Computed values

With HSE06 ΔSCF on r²SCAN+rVV10 geometries, we obtain for a C atom (in C9H17HfN2O3; bonded to H, 2 C and Hf) of the adsorbed product of the step O-Hf(C5H5)(NMe2)2* + O3 → O-Hf(NMe2)2(C5H5O3)* (earlier: HfCp(NMe2)3 binds at O-H and loses NMe2 as HNMe2) on α-cristobalite SiO2(101) with 4.9 single silanols per nm² (coverage 0.61 per nm²) (remark: not checked against measurements; the product may have lower forms) a C 1s binding energy shift relative to C bonded to H, 2 C and Hf in gas-phase HfCp(NMe2)3 of -0.91 eV. With r²SCAN+rVV10, we obtain for Zn-Mo co-doped wurtzite GaN with 6.25% Zn and 2.08% Mo on the cation sites (stress-free, one quasi-random Ga44Zn3MoN48 cell) (remark: not checked against measurements) a kt² of 1.5 %. Calculations on a free pair of neutral oxygen and tungsten atoms (lowest electronic state found, relative to the separate atoms) with scalar-relativistic ωB97M-V (remark: not checked against measurements) yield an interatomic potential energy U(r) at r = 0.2 Å of 9270.8 eV, an interatomic potential energy U(r) at r = 0.25 Å of 5674.6 eV, an interatomic potential energy U(r) at r = 0.3 Å of 3682.0 eV, an interatomic potential energy U(r) at r = 0.35 Å of 2454.5 eV, an interatomic potential energy U(r) at r = 0.4 Å of 1685.7 eV and an interatomic potential energy U(r) at r = 0.45 Å of 1194.0 eV. With r²SCAN+rVV10//rev-vdW-DF2, we obtain for Mo3Si(100) surface [Pm-3n, no. 223] (outer planes as cut: Mo/Mo2Si/Mo/Mo2Si at depths of 0.0/1.2/2.4/3.7 Å) (remark: not checked against measurements) an electron work function of 4.0 eV. Calculations on monoclinic (P21/c) HfO2 with Eu on 12.5% of the cation sites and compensating vacancies on 3.12% of the O sites (stress-free, one quasi-random Hf28Eu4O62 cell) with HSE (remark: not checked against measurements) yield a ⟨ε∞⟩ of 4.18. With r²SCAN, we obtain for Bi at the fcc Cu Σ9 (221)[1-10] symmetric tilt GB (one solute atom per 0.77 nm²) (remark: this method missed its lab check) a lowest segregation energy, referenced to a substitutional site in bulk Cu (negative values favour segregation) of -0.64 eV. With scalar-relativistic Hartree-Fock, we obtain for an isolated pair of neutral P and Pb atoms (lowest electronic state found, head-on collision, by centre-of-mass energy) (remark: not checked against measurements; lacks spin-orbit coupling, which matters here) a minimum internuclear distance at a collision energy of 1 eV of 2.046 angstrom, a minimum internuclear distance at a collision energy of 3 eV of 1.901 angstrom, a minimum internuclear distance at a collision energy of 10 eV of 1.653 angstrom, a minimum internuclear distance at a collision energy of 30 eV of 1.396 angstrom and a minimum internuclear distance at a collision energy of 100 eV of 1.095 angstrom. With RPBE//rev-vdW-DF2, we obtain for the reaction Ti(CH3)Cl* → TiCl* + CH3* on Al-terminated γ-TiAl(110) (remark: may include the slab's own magnetism) an activation energy from the adsorbed reactant of 0.95 eV.